Computed values

Hf$_3$NbO$_8$ (Pmm2), neutral F interstitial, 24-atom host supercell, chemical potentials taken from the elemental phases
functional: SevenNet-l3i5 (machine-learned potential)
defect formation energy: -2.8 eV